| compound | symmetry | method | result |
|---|---|---|---|
| La6Ge2SbSe3 | #12 | r2SCAN+rVV10 | field gradient Vzz (Ge) 0.97 ×10²¹ V/m²; field gradient's asymmetry (Ge) 0.43; quadrupole coupling size (Ge) 4.61 MHz; highest NQR line (Ge) 0.757 MHz; field gradient Vzz (Sb) 2.37 ×10²¹ V/m²; field gradient's asymmetry (Sb) 0.62 |
| C2H6K3O8P | P-1 | r2SCAN+rVV10 | field gradient Vzz (P) 5.89 ×10²¹ V/m²; field gradient's asymmetry (P) 0.14 |